Calculated properties

1. Pt1 Sr1 Zn1 [P63/mmc]: HSE06 (remark: without LO-TO splitting) highest phonon wavenumber at q = 0 (without LO–TO splitting) 190 1/cm
2. Nb1 O4 Sb1 [Cmc21], -0.8% biaxial strain in the (001) plane: PBEsol (remark: without LO-TO splitting) highest phonon wavenumber at q = 0 (without LO–TO splitting) 879 1/cm